Simulation summary

Crystal  Symmetry  System  Functional  Remark  Electron band mass [m_e]
orthorhombic AlO (aluminum monoxide)  Imm2, No. 44  biaxially strained by -2% in the (010) plane  vdW-DF2  -  0.82
triclinic C8H6O4S2W  P-1, No. 2  at a pressure of 1 GPa  r2SCAN+rVV10  -  2.91
CsIBr6  P-1  -  DFT-r2SCAN  doubtful  0.90
triclinic CH3N3O2S  P-1, No. 2  +1% strain applied along the [001] axis  HSE06+D3  -  5.15
In3AlP3As  P3m1  -2.25% biaxial strain in the (0001) plane, other dimensions held  DFT-r2SCAN  -  0.11
Cs2AuCuTe2  C2/m  -  DFT (LDA)  -  0.25
Li5AsO5  C2/m  -  DFT-PBEsol  -  0.60
Cs2AuH5  I4mm  -3% biaxial strain in the (001) plane  DFT-HSE06  -  0.70
monoclinic C4H9NO4Se  Pc, No. 7  -  DFT-r2SCAN  -  2.46
rhombohedral Cu3TaS3Te  R3m, No. 160  +2% strain applied along the [1-100] axis  DFT-HSE06  -  1.07
orthorhombic Sn3ZnO4  Amm2, No. 38  -  DFT (LDA)  -  0.36
ZrS3  Cmcm  -  TPSS  -  0.72
C9H11ClN2O  P-1  at 2 GPa  r2SCAN+D3(BJ)  doubtful  4.89
rhombohedral ordered ScIn0.5Ga0.5O3  R3, No. 146  -0.75% strain applied along the [11-20] axis  DFT-PBEsol  -  0.42
InAl3P3Sb  Pmm2  -  DFT (LDA)  -  0.23
monoclinic C6H6N2O4S  Cc, No. 9  [001], [010] shear strain component = +1.5%  GLLB-SC  doubtful  8.25